Calculated properties

LiH₃NI in #4 by HSE06+D3 => calculated maximum gap around the Fermi energy 5.221 eV, calculated electronic gap between occupied and empty levels 5.221 eV
Si3GeS8 in P1 by r2SCAN+D3(BJ) => V/N 23.2 Å3/atom